Calculated properties

When a sulfur substitutional on nitrogen in Y<sub>2</sub>ScN<sub>3</sub> [P-3m1] (Wyckoff position 2d (1/3, 2/3, 0.85), most favorable growth conditions for the defect) is calculated with r2SCAN with HSE06 band edges (remark: further charges may be stable), the formation energy (charge +1, Fermi level at VBM) is -0.46 eV and the formation energy (charge 0, Fermi level at VBM) is 0.53 eV. When Zr on Y's site in Y2(CN2)3 [R-3c] is calculated with r2SCAN with HSE06 band edges, the N<sub>unpaired</sub> (q = +1) is 0.00, the N<sub>unpaired</sub> (q = 0) is 1, the N<sub>unpaired</sub> (q = -1) is 0.00, the N<sub>unpaired</sub> (q = -2) is 1 and the N<sub>unpaired</sub> (q = -3) is 0.00. We ran r²SCAN on La<sub>3</sub>Y<sub>4</sub>S<sub>8</sub>(20-1) surface [C2/m] (top layer LaY<sub>3</sub>S<sub>4</sub>, then La<sub>2</sub>YS<sub>4</sub>) and found that its vacuum work function is 2.21 eV. We ran DD-RSH-CAM on a magnesium substitutional on aluminum in alpha-trilithium hexafluoroaluminate (remark: further charges may be stable) and found that its acceptor ionization energy (0/-1) is 4.87 eV and its E<sub>CBM</sub> - E(0/-1) is 10.69 eV. When a thulium substitutional on calcium in CaSc<sub>2</sub>TiO<sub>6</sub> [R3] is calculated with HSE06 (remark: further charges may be stable; 4f levels left out), the E(+1/0) - E<sub>VBM</sub> is 4.17 eV and the donor ionization energy (+1/0) is 1.04 eV. When Ba<sub>8</sub>Pt<sub>5</sub>(031) surface [Amm2] (top layer half a layer of Ba, then Pt and Ba and, on the other side, top layer half a layer of Ba, then Ba and Ba) is calculated with r²SCAN, the mean surface excess energy per unit area is 0.48 J/m^2 and the isotropic part of the mean tensile surface stress is 0.1 N/m. We ran r2SCAN with HSE06 band edges on a germanium-site vacancy in Cu<sub>2</sub>CdGeTeS<sub>3</sub> [Cm] and found that its ZPL position for electron capture by a center of charge +2 is 0.65 eV, its lattice reorganization energy λ (e⁻ capture, initial q = +2) is 0.38 eV, its mean phonon energy ħω for electron capture at q = +2 is 23 meV, its S (Huang–Rhys, lower bound) for e⁻ capture at q = +2 is 17.0 and its classical CC-diagram barrier to nonradiative electron trapping by a defect of charge +2 is 0.05 eV. We ran DD-RSH-CAM on a nitrogen substitutional on oxygen in topaz-type Al<sub>2</sub>GeO<sub>4</sub>F<sub>2</sub> (4c (0.25, 0.25, 0.96)) and found that its acceptor ionization energy (0/-1) is 5.29 eV and its E<sub>CBM</sub> - E(0/-1) is 3.84 eV. We ran HSE06 on a hydrogen interstitial neighboring a niobium substitutional on titanium in rutile titania [P4<sub>2</sub>/mnm] (remark: sensitive to the host's soft mode) and found that its E(+2/0) - E<sub>VBM</sub> is 3.17 eV and its E<sub>CBM</sub> - E(+2/0) is 0.21 eV. When C on N's site next to P on Si's site in β-Si3N4 [P63/m] is calculated with r²SCAN, the E(+2/+1) - E<sub>VBM</sub> is -0.47 eV, the E(+1/0) - E<sub>VBM</sub> is 0.49 eV and the E(0/-2) - E<sub>VBM</sub> is 4.12 eV. When the (100) surface of Ba3Fe2Ge4O14 [C2] (ending in half a plane of BaFe2 over 2 O) is calculated with r2SCAN+U, the site-projected magnetic moment of the outermost Fe atoms is 3.45 μ_B. We ran HSE06 on ZnBeTe<sub>2</sub>(100) surface [Pmn2<sub>1</sub>] (top layer ZnBeTe<sub>2</sub>, then ZnBeTe<sub>2</sub>, from the bulk band edges) and found that its VBM depth below vacuum is 5.54 eV. We ran r2SCAN with HSE06 band edges on a bismuth-site vacancy in antiperovskite Ca<sub>3</sub>BiN [Pm-3m] (remark: further charges may be stable) and found that its E(+2/+1) - E<sub>VBM</sub> is 0.13 eV, its E<sub>CBM</sub> - E(+2/+1) is 0.92 eV, its E(+1/0) - E<sub>VBM</sub> is 1.04 eV and its donor ionization energy (+1/0) is 0.01 eV. When Na<sub>4</sub>P<sub>4</sub>O<sub>8</sub>N<sub>4</sub>H<sub>4</sub>·2H<sub>2</sub>O(10-1) surface [C2/c] (top layer H, then H, NaO and O) is calculated with r²SCAN, the γ<sub>surf</sub> is 0.40 J/m^2. We ran DD-RSH-CAM on a tantalum interstitial in 4H-carborundum and found that its FWHM at 300 K of the luminescence from hole capture by a centre of charge +1 is 0.41 eV. We ran HSE06 on a hydrogen interstitial neighboring a chlorine substitutional on tellurium in zinc-blende cadmium(II) telluride and found that its μ<sub>spin</sub>(q = +2) is 0 μ_B and its μ<sub>spin</sub>(q = 0) is 0 μ_B. When the (100) surface of Mn2Fe21B6 [Fm-3m] (ending in B over 4 Fe) is calculated with r²SCAN, the vacuum work function is 4.50 eV. When the (010) surface of Cs3Au2Br11 [P21/c] (ending in Br over Cs, from the bulk band edges) is calculated with HSE06, the VBM depth below vacuum is 6.75 eV. When Ba<sub>2</sub>GeTe<sub>2</sub>S<sub>2</sub>(10-4) surface [P2<sub>1</sub>/m] (top layer Ba<sub>0.5</sub>Te<sub>0.5</sub> (out of Ba<sub>2</sub>GeTe<sub>2</sub>S<sub>2</sub>), then half a layer of Ba<sub>2</sub>GeTe<sub>2</sub>S<sub>2</sub>, Ba<sub>1.5</sub>GeTe<sub>1.5</sub>S<sub>2</sub> (out of Ba<sub>2</sub>GeTe<sub>2</sub>S<sub>2</sub>) and Ba<sub>2</sub>GeTe<sub>2</sub>S<sub>2</sub>) is calculated with r2SCAN+rVV10, the γ<sub>surf</sub> is 0.50 J/m^2. When an oxygen-site vacancy in Ruddlesden-Popper Sr<sub>2</sub>HfO<sub>4</sub> (site multiplicity 4, Wyckoff letter e, coordinates 0 0 0.16) is calculated with r2SCAN with HSE06 band edges (remark: further charges may be stable; The perfect crystal gains by a distortion that a defect or a carrier set off in another calculation, so it is probably unstable at 0 K, and these numbers are for the undistorted form), the zero-phonon line (ZPL) for hole capture at q = +1 is 3.27 eV, the structural relaxation energy after a defect of charge +1 captures a hole is 1.01 eV, the ⟨ħω⟩ (h⁺ capture, initial q = +1) is 46 meV, the Huang–Rhys factor (lower bound) for hole capture in the +1 charge state is 21.8, the classical energy barrier for hole capture by multiphonon emission at charge +1 is 1.26 eV and the E<sub>em</sub> (radiative h⁺ capture, initial charge +1) is 2.26 eV. When a molybdenum substitutional on arsenic in zinc orthoarsenate (Zn<sub>3</sub>(AsO<sub>4</sub>)<sub>2</sub>) [P2<sub>1</sub>/c] (in the growth environment that most promotes this defect) is calculated with r2SCAN with HSE06 band edges, the formation energy (charge +1, Fermi level at VBM) is -2.20 eV and the formation energy (charge -1, Fermi level at VBM) is 5.13 eV. When an aluminum substitutional on zirconium in baddeleyite (zirconium oxide) is calculated with HSE06, the acceptor ionization energy (0/-1) is 0.91 eV and the E<sub>CBM</sub> - E(0/-1) is 4.30 eV. When a lithium substitutional on magnesium in ordered Mg<sub>0.2</sub>Cd<sub>0.8</sub>S [R3m] (in the growth environment that most promotes this defect) is calculated with r2SCAN+rVV10 with HSE06 band edges, the E<sub>form</sub> (E<sub>F</sub> at midgap) is 0.27 eV. When Cu<sub>2</sub>ZnSiSe<sub>2</sub>S<sub>2</sub>(113) surface [Fmm2] (top layer Se, then Si, from the bulk band edges) is calculated with HSE06, the E<sub>vac</sub> − E<sub>CBM</sub> is 3.65 eV.